With r2SCAN-D4//ωB97X-D3(BJ), we obtain for the reaction Ir(OAc)₃(g) + e⁻ → Ir(OAc)₂⁻(g) + OAc(g) (remark: not checked against measurements) a thermodynamic threshold (T = 0 K) of 2.14 eV.
Calculations on the gas-phase dissociative electron attachment e⁻ + Ir(CO)(CNMe) → Ir(CNMe)⁻ + CO (CNMe: methyl isocyanide) with r2SCAN-D4//ωB97X-D3(BJ) (remark: not checked against measurements; includes a large, rough spin-orbit shift) yield a thermodynamic threshold (T = 0 K) of 1.57 eV.